First-principles data

With DFT-HSE06, we obtain for Ti2NbGeSi5 (C2, monoclinic) a density of states within about 0.2 eV of the Fermi level of 0.238 states/eV per atom.
With DFT-r2SCAN, we obtain for Zn3WN4 (I-42m) a lowest optical phonon at the zone centre (negative if imaginary) of 146.2 cm⁻¹.
With optB86b-vdW, we obtain for Mg2Hg4Se3S3 (P1) (remark: doubtful: it includes the strain energy of another functional's geometry) a formation energy of -0.57 eV per atom.
Calculations on KMg2BO3Br2 (R32, rhombohedral) with DFT-HSE06 yield a hole mass (harmonic mean over directions) of 2.293 m_e and a highest zone-centre vibration of the computed cell of 1282 cm⁻¹.